Compound, Symmetry, Functional, Remark, ΔH_mix relative to RuAl (Pm-3m) and RuSn (Pm-3m) [meV/atom]
tetragonal Al1 Ru2 Sn1, P4/mmm, SCAN, doubtful: it includes the strain energy of another functional's geometry, -16.53